{"formula": "SrBeF4", "sg": "P21/c", "case": "(010) surface, ending in SrF over F, from the bulk band edges", "xc": "DFT (r2SCAN)", "electron affinity [eV]": -0.73}
{"formula": "MnSeO3", "sg": "P21/c", "case": "(011) surface, ending in O over Mn and SeO2, from the bulk band edges", "xc": "hybrid DFT (HSE06)", "electron affinity [eV]": 1.58}
{"formula": "BaCa2S4Sr", "sg": "Imma, orthorhombic", "case": "(001) face, BaCaS2 termination above S, from the bulk band edges", "xc": "r²SCAN+rVV10", "electron affinity [eV]": 2.03}
{"formula": "AlIn3O6", "sg": "R-3, rhombohedral", "case": "(11-20) face, half a layer of O termination above O and 2 In, from the bulk band edges", "xc": "hybrid DFT (HSE06)", "electron affinity [eV]": 3.97}
{"formula": "PSe", "sg": "P21/c, monoclinic", "case": "(001) face, P termination above Se, from the bulk band edges", "xc": "hybrid DFT (HSE06)", "electron affinity [eV]": 3.19}
{"formula": "Cl2Cr", "sg": "Pnnm, orthorhombic", "case": "(010) face, Cl termination above Cr, from the bulk band edges", "xc": "r²SCAN+U", "electron affinity [eV]": 4.33}
{"formula": "Cu2Ga2Te3Se", "sg": "C2", "case": "(11-1) surface, ending in CuTe over GaTe, from the bulk band edges", "xc": "hybrid DFT (HSE06)", "electron affinity [eV]": 3.87}
{"formula": "BaClN3", "sg": "P21/m, monoclinic", "case": "(010) face, BaClN3 termination above BaClN3, from the bulk band edges", "xc": "hybrid DFT (HSE06)", "electron affinity [eV]": 1.27}
{"formula": "BaAu2SiTe4", "sg": "I222", "case": "(010) surface, ending in 2 Te over BaAu2Si, from the bulk band edges", "xc": "r²SCAN+rVV10", "electron affinity [eV]": 4.52}
{"formula": "BaP10", "sg": "Cmc21, orthorhombic", "case": "(011) face, 2 P termination above P, from the bulk band edges", "xc": "DFT (r2SCAN)", "electron affinity [eV]": 4.36}
{"formula": "rhombohedral B4C", "sg": "R-3m", "case": "(01-12) surface, ending in B over 2 B, from the bulk band edges", "xc": "DFT (r2SCAN)", "electron affinity [eV]": 3.76}
{"formula": "Mg3O4Zn", "sg": "Cmmm, orthorhombic", "case": "(201) face, Mg3O4Zn termination above Mg3O4Zn, from the bulk band edges", "xc": "DFT (r2SCAN)", "electron affinity [eV]": 1.11}
{"formula": "Mg3CdTe4", "sg": "P-43m", "case": "(210) surface, ending in Cd (out of MgCd) over half a plane of Te, half a plane of Mg and 2 Te, from the bulk band edges", "xc": "r²SCAN+rVV10", "electron affinity [eV]": 3.36}
{"formula": "cuspidine-type Ga2La4O9", "case": "(010) face, 2 Ga termination above 2 O, half a layer of O, 2 O and 2 La, from the bulk band edges", "xc": "hybrid DFT (HSE06)", "electron affinity [eV]": 1.30}
{"formula": "M'-GdO4Ta", "case": "(010) face, 2 O termination above Gd, from the bulk band edges", "xc": "hybrid DFT (HSE06)", "electron affinity [eV]": 2.85}
{"formula": "Cd2P3SbSn2", "sg": "C2, monoclinic", "case": "(20-1) face, half a layer of P termination above Cd, from the bulk band edges", "xc": "hybrid DFT (HSE06)", "electron affinity [eV]": 4.40}
{"formula": "C2H8Cl2CuN4", "sg": "C2/c", "case": "(11-1) surface, ending in 3 N over H2N, from the bulk band edges", "xc": "r²SCAN+rVV10", "electron affinity [eV]": 5.03}
{"formula": "Na3GaB4O9", "sg": "P21/m", "case": "(120) surface, ending in O over O, Na and B, from the bulk band edges", "xc": "hybrid DFT (HSE06)", "electron affinity [eV]": 1.45}
{"formula": "I2Sn", "sg": "C2/m, monoclinic", "case": "(100) face, I termination above Sn, from the bulk band edges", "xc": "r²SCAN+rVV10", "electron affinity [eV]": 4.10}
{"formula": "Cl6K2Sn", "sg": "P21/c, monoclinic", "case": "(10-2) face, Cl termination above KCl, from the bulk band edges", "xc": "hybrid DFT (HSE06)", "electron affinity [eV]": 3.91}
{"formula": "CoGa2S4", "sg": "I-4, tetragonal", "case": "(001) face, half a layer of Ga termination above 2 S, from the bulk band edges", "xc": "hybrid DFT (HSE06)", "electron affinity [eV]": 3.81}
{"formula": "Ge2O6Ti", "sg": "C2/c, monoclinic", "case": "(110) face, O termination above O and Ti, from the bulk band edges", "xc": "hybrid DFT (HSE06)", "electron affinity [eV]": 3.67}
{"formula": "CdCuF4", "sg": "I4/mcm, tetragonal", "case": "(101) face, F termination above Cu, from the bulk band edges", "xc": "DFT (r2SCAN)", "electron affinity [eV]": 5.34}
{"formula": "Al4TiO8", "sg": "C2/m", "case": "(001) surface, ending in O over Al, from the bulk band edges", "xc": "hybrid DFT (HSE06)", "electron affinity [eV]": 5.37}
{"formula": "HfOS", "sg": "P213", "case": "(111) surface, ending in 3 S over 3 Hf, from the bulk band edges", "xc": "hybrid DFT (HSE06)", "electron affinity [eV]": 3.65}
{"formula": "Ca2SbF", "sg": "Cmce", "case": "(110) surface, ending in Sb over Ca, from the bulk band edges", "xc": "hybrid DFT (HSE06)", "electron affinity [eV]": 2.08}
{"formula": "Ba2H6Mg", "sg": "P-3m1, trigonal", "case": "(0001) face, Ba termination above 3 H, from the bulk band edges", "xc": "DFT (r2SCAN)", "electron affinity [eV]": 0.35}
{"formula": "Al2O6Te", "sg": "P42/mnm, tetragonal", "case": "(101) face, O termination above Al, O, O and Te, from the bulk band edges", "xc": "DFT (r2SCAN)", "electron affinity [eV]": 4.31}
{"formula": "Bi2OS2", "sg": "Cmc21, orthorhombic", "case": "(150) face, BiS termination above Bi, from the bulk band edges", "xc": "hybrid DFT (HSE06)", "electron affinity [eV]": 3.29}
{"formula": "Mg2ZnSeS2", "sg": "Cmc21", "case": "(100) surface, ending in ZnSe over S, from the bulk band edges", "xc": "DFT (r2SCAN)", "electron affinity [eV]": 3.46}
{"formula": "Ho2S4Sr", "sg": "Pnma, orthorhombic", "case": "(100) face, Sr termination above S, from the bulk band edges", "xc": "hybrid DFT (HSE06)", "remark": "4f levels left out", "electron affinity [eV]": 2.51}
{"formula": "Ag2S", "sg": "Cmcm, orthorhombic", "case": "(102) face, Ag2S termination above Ag2S, from the bulk band edges", "xc": "hybrid DFT (HSE06)", "electron affinity [eV]": 4.04, "measured": "Ag2S (P21/c): electron affinity = 3.66 eV"}